r2SCANh predicts that Ca2LuNbO6 [R3] has a mean atomic volume of 13.1 A^3/atom.

HSE06 gives Cu2MoO5 [Cm] a computed direct gap E$_g$^dir of 2.98 eV.